First-principles data

Compound; Symmetry; Theory; Result
CrV3O8; C2; r2SCAN+U fit to orders, Monte Carlo; Curie temperature TC by total-energy mapping 145 K
LuY3Cu4Ge2Si2; Cmcm; r2SCAN+rVV10; "mass per unit volume 6.76 g/cm3; energy relative to the most stable decomposition products 5 meV atom⁻¹; cohesion energy 5.07 eV per atom; density of states at the Fermi level 0.34 per eV per atom"